DFT-PBEsol predicts that N_i^{×} in Mo4C3Si (No. 25) (32-atom cell, from the pure elements) has a defect formation energy of 1.6 eV. MACE-MPA-0+D3(BJ) (machine-learned potential) predicts that a neutral S interstitial in In2Ga2SSe3 (P3m1) (48-atom cell, from the pure elements) has a defect formation energy of 1.0 eV. WC predicts that Ga_Sb^{×} in GaIn2PSb2 (No. 119) (30-atom cell, from the pure elements) (remark: doubtful: it includes the strain energy of another functional's geometry) has a defect formation energy of 1.1 eV. r²SCAN+rVV10 predicts that neutral interstitial vanadium in VMnMgP2O8F2 (No. 2) (30-atom cell, from the pure elements) has a defect formation energy of -2.8 eV. PET-OMAD-S (machine-learned potential) predicts that Pt_Ag^{×} in Bi6AgPt (No. 148) (32-atom cell, from the pure elements) has a defect formation energy of -0.9 eV. r²SCAN+rVV10 predicts that Zn_Al^{×} (next to 6 Al and 6 Zn) in Al3Zn2 (No. 164) (35-atom cell, Al-rich) has a defect formation energy of -0.1 eV. rev-vdW-DF2 predicts that a neutral Ta vacancy in Ta2PtAl3 (R-3m) (24-atom cell, from the pure elements) (remark: doubtful: it includes the strain energy of another functional's geometry) has a defect formation energy of 3.4 eV. DFT (LDA) gives B_i^{×} in Mo2W2Ta3P7 (No. 156) (42-atom cell, from the pure elements) (remark: doubtful: it includes the strain energy of another functional's geometry) a defect formation energy of 1.6 eV. vdW-DF-cx gives a neutral Sc interstitial in Sc5Pd2As (Fmmm) (32-atom cell, from the pure elements) (remark: doubtful: it includes the strain energy of another functional's geometry) a defect formation energy of 2.7 eV. DFT-PBEsol gives V_Cu^{×} in Cu2LaO4 (No. 88) (28-atom cell, from the pure elements) a defect formation energy of 2.6 eV. rSCAN gives V_Pb^{×} in PbSe (lead monoselenide) (No. 164) (36-atom cell, Pb-rich) (remark: doubtful) a defect formation energy of 1.5 eV. DFT-r2SCAN gives W_Si^{×} (site 1 of 2) in Ti2WSi2C5 (No. 160) (40-atom cell, from the pure elements) a defect formation energy of 1.4 eV. DFT-HSE06 gives V_Y^{×} (next to 1 Sn and 5 Te) in SnY5Te4 (No. 87) (30-atom cell, from the pure elements) (remark: doubtful: it includes the strain energy of another functional's geometry) a defect formation energy of 1.0 eV. r²SCAN+D3(BJ)-ATM+SOC gives V_F^{×} in RhLaPF (No. 129) (32-atom cell, from the pure elements) (remark: doubtful: it includes the strain energy of another functional's geometry) a defect formation energy of 6.2 eV. DFT-r2SCAN gives Si_i^{×} in Zr5Si2As (No. 69) (32-atom cell, from the pure elements) a defect formation energy of 2.2 eV. DFT-r2SCAN predicts that V_In^{×} in Al4GaInSb6 (No. 6) (48-atom cell, from the pure elements) (remark: doubtful) has a defect formation energy of 2.6 eV. AM05 gives a neutral Pd vacancy (site 5 of 5) in ZrPd14In (P4/mmm) (32-atom cell, from the pure elements) (remark: doubtful: it includes the strain energy of another functional's geometry) a defect formation energy of 1.7 eV. SOGGA gives V_Sn^{×} (6-fold site) in Sn2Co3 (No. 166) (30-atom cell, Co-rich) (remark: doubtful: it includes the strain energy of another functional's geometry) a defect formation energy of 2.9 eV. DFT-PBEsol predicts that Pt_i^{×} in Pt4LaGe12 (No. 204) (34-atom cell, from the pure elements) has a defect formation energy of 0.1 eV. optB86b-vdW gives a neutral Ti-on-Pt antisite in Ti4Pt4GeSi3 (I-42m) (24-atom cell, from the pure elements) (remark: doubtful: it includes the strain energy of another functional's geometry) a defect formation energy of 4.7 eV. BEEF-vdW gives a neutral S-on-Se antisite (site 1 of 2) in CdZn5S4Se2 (Pm) (24-atom cell, from the pure elements) a defect formation energy of -0.2 eV. DFT-HSE06 gives V_Ba^{×} in Ca3BaSe4 (No. 123) (32-atom cell, from the pure elements) a defect formation energy of 7.5 eV. PET-OMat-S (machine-learned potential) predicts that V_Be^{×} in BeLiAs (No. 186) (72-atom cell, from the pure elements) has a defect formation energy of 0.8 eV. AM05 predicts that Sr_i^{×} in WLuSr2O6 (No. 12) (30-atom cell, from the pure elements) (remark: doubtful: it includes the strain energy of another functional's geometry) has a defect formation energy of 5.0 eV. DFT-r2SCAN gives Bi_Ag^{×} (site 5 of 7) in BiAg14Au (No. 38) (32-atom cell, from the pure elements) a defect formation energy of 0.4 eV. MS-B86bl predicts that V_P^{×} (site 2 of 4) in ZrHf3P4 (No. 156) (32-atom cell, from the pure elements) (remark: doubtful: it includes the strain energy of another functional's geometry) has a defect formation energy of 3.8 eV. r²SCAN+rVV10 gives Ta_i^{×} in RuTa3Se8 (No. 8) (24-atom cell, from the pure elements) a defect formation energy of 0.2 eV. AM05 gives V_Cd^{×} in CdNa6Ge2 (No. 12) (36-atom cell, from the pure elements) (remark: doubtful: it includes the strain energy of another functional's geometry) a defect formation energy of 1.0 eV. DFT-r2SCAN gives V_Ga^{×} (site 4 of 6) in Ga6N5Sb (No. 6) (24-atom cell, from the pure elements) a defect formation energy of 4.0 eV. vdW-DF-C09 gives a neutral Ge vacancy in Sr2ZnGeN (P-1) (30-atom cell, from the pure elements) (remark: doubtful: it includes the strain energy of another functional's geometry) a defect formation energy of 1.0 eV. DFT-HSE06 predicts that a neutral In vacancy (9-fold site) in NaInSb (P1) (36-atom cell, from the pure elements) (remark: doubtful: it includes the strain energy of another functional's geometry) has a defect formation energy of 1.4 eV. BEEF-vdW predicts that v_O^{×} (site 4 of 6) in V2Bi4O11 (No. 2) (34-atom cell, from the pure elements) (remark: doubtful: it includes the strain energy of another functional's geometry) has a defect formation energy of 5.2 eV.